| Compound | Space group | System | Functional | Remark | Surface energy per unit area [J/m²] |
|---|---|---|---|---|---|
| As2Te2Se | R-3m | (0001) face | r²SCAN+D4 | - | 0.1 |
| Cu2HgSnSeS3 | Cm | (20-1) face | r2SCAN | - | 0.4 |
| GeTe | Cmcm | (010) face | r²SCAN+D4 | - | 0.1 |
| Nb8Tc | I4/mmm | (110) face | r2SCAN | - | 2.3 |
| BaLaGaO4 | P212121 | (100) face | r2SCAN | - | 1.1 |
| Hf5Al3N | P63/mcm | (21-32) face | r2SCAN | - | 2.1 |
| In2SbP | I-42d | (110) face | r²SCAN+rVV10 | - | 0.7 |
| Ga4As3P | P-43m | (100) face | r²SCAN+rVV10 | - | 1.2 |
| Y6CN2 | C2/m | (131) face | r2SCAN | - | 1.0 |
| BiSc3S6 | P21/m | (20-1) face | r²SCAN+rVV10 | - | 0.6 |
| Lu6Te2S | P21/c | (110) face | r2SCAN | - | 0.9 |
| CaY2Se2S2 | P2/m | (001) face | r²SCAN+rVV10 | - | 0.7 |
| BaZnSb2 | I4/mmm | (103) surface | r2SCAN | - | 0.5 |
| Fe5Ni | Cmmm | (010) face | r2SCAN | - | 2.4 |
| Zn4Se3S | P-43m | (110) face | r2SCAN | - | 0.5 |
| Cu2HgSnSe2S2 | C2 | (111) face | r2SCAN | - | 0.4 |
| SrFeSbO6 | P312 | (10-11) surface | r2SCAN | may be polar | 1.1 |
| InZr2Te4 | P2/m | (001) face | r2SCAN | - | 0.1 |
| defect chalcopyrite MnGa2Se4 | - | (103) face | r2SCAN | - | 0.5 |
| LaY5Cu4 | P4/m | (210) face | r2SCAN | - | 1.1 |
| beta-ZnP2 | P21/c | (10-1) face | r²SCAN+rVV10 | - | 0.9 |
| InSI | I41/a | (110) face | r2SCAN | - | 0.0 |
| Al2WO6 | P-31m | (10-10) face | r2SCAN | - | 1.8 |
| orthorhombic LaTiO3 | Pnma | (001) surface | r²SCAN+rVV10 | - | 1.4 |
| La3Ga5SnO14 | P321 | (02-21) surface | r2SCAN | - | 1.3 |
| MnFe3 | Pm-3n | (210) face | r2SCAN | - | 2.4 |
| BaSrMo2O6 | P4/mmm | (101) face | r2SCAN | - | 1.6 |
| Sr3Cu4Ge4 | Immm | (011) surface | r2SCAN | - | 1.0 |
| B2 ZrZn | - | (110) face | r²SCAN+rVV10 | - | 2.1 |
| MgZn7O8 | Cm | (001) face | r2SCAN | - | 1.1 |
| Th2PtAs2 | P63/mmc | (10-14) face | r²SCAN+rVV10 | - | 1.4 |
| Ca2TbRuO6 | P21/c | (11-3) surface | r2SCAN | - | 1.3 |